Compound, Space group, System, Functional, Remark, Defect formation energy [eV]
Hf5S5Se3Te2, Cm, "Se_Te[0] center (site 1 of 2), 30-atom cell, chemical potentials of the pure elements", r²SCAN+D3(BJ), -, -0.91
MnPdP, P31m, "neutral P-on-Mn antisite, 27-atom cell, from the pure elements", SCAN+rVV10, doubtful: it includes the strain energy of another functional's geometry, 2.52
HfSnPt2Se8, C2/m, "neutral Hf-on-Pt antisite, 24-atom cell, from the pure elements", r²SCAN+rVV10, -, -2.28
InGa5N4As2, Cm, "N_As[0] center (next to 3 Ga and 1 In), 36-atom cell, chemical potentials of the pure elements", r²SCAN, -, -0.72
MgAl4O7, C2/c, "V_Al[0] center (site 1 of 2), 48-atom cell, chemical potentials of the pure elements", r²SCAN, -, 13.01
Al2PAs, C2/m, "V_Al[0] center (next to 2 Al, 2 As and 4 P), 32-atom cell, chemical potentials of the pure elements", r²SCAN, doubtful, 1.77
HfTiAl2, P4/mmm, "Al_Ti[0] center, 32-atom cell, chemical potentials of the pure elements", PET-OMAD-S (machine-learned potential), -, 0.03
TiTaNb2C3, R3m, "Ta_Ti[0] center, 28-atom cell, chemical potentials of the pure elements", HSE, doubtful: it includes the strain energy of another functional's geometry, 0.23
Hg3Zn5SSe7, Pm, "Li_i[0] center, 32-atom cell, chemical potentials of the pure elements", rev-vdW-DF2, doubtful: it includes the strain energy of another functional's geometry, -0.39
HfZrGe2, R-3m, "V_Zr[0] center, 28-atom cell, chemical potentials of the pure elements", vdW-DF3-opt1, doubtful: it includes the strain energy of another functional's geometry, 4.42
MgY4Ga3, P4/mmm, "V_Mg[0] center, 32-atom cell, chemical potentials of the pure elements", HSE, doubtful: it includes the strain energy of another functional's geometry, 0.37
Nb8RuAl3C4, Imm2, "V_C[0] center (site 2 of 2), 32-atom cell, chemical potentials of the pure elements", SevenNet-0 (machine-learned potential), -, 1.87
K2SrZn2S4, C2/m, "neutral Sr-on-K antisite, 27-atom cell, from the pure elements", GGA-PBEsol, -, 0.21
Sc6Sb2P, P-62m, "Sc_i[0] center, 27-atom cell, chemical potentials of the pure elements", SevenNet-l3i5 (machine-learned potential), -, 2.16
VCuGa2, P4/mmm, "neutral Cu vacancy, 32-atom cell, from the pure elements", GGA-PBEsol, -, 0.88
Au8Cu3, C2/m, "V_Cu[0] center (next to 12 Au), Cu-rich case, periodic cell with 33 atoms", GGA-PBEsol, -, 0.61